Simulation summary

α-cristobalite SiO2(101) with 4.9 NH2 per nm², etch step (*O)2Si(OH)2 + H2O(g) + H2O(g) → (*O)Si(OH)3 + *OH + H2O(g) (H2O breaking the Si-O back bond, with a second H2O as the proton's relay; once the site has reacted with 1 H2O), 1.63 nm² cell
functional: HSE06-D3(BJ)//r2SCAN+rVV10 with a CCSD(T) cluster correction
remark: r2SCAN+rVV10 missed its lab check on barriers; a higher saddle may lie on the way; a lower path may exist; the surface is metastable, as it has a lower form
E(TS) − E(adsorbed reactants): 1.22 eV
barrier height relative to the separated reactants: 0.20 eV
E_a,rev (from adsorbed products): 0.71 eV

Ge(100)-(2×1), with one H on each dimer atom, etch step (*Ge)GeBr3 → *GeBr + GeBr2(g) (GeBr2 leaving; once the site has reacted with 2 HBr), 1.28 nm² cell
functional: r2SCAN+rVV10
remark: this method missed its lab check on barriers; the products lie above the transition state; the saddle covers only part of the step
E_act: 0.69 eV
effective barrier (largest energy rise from an earlier to a later state along the pathway, including desorption): 1.09 eV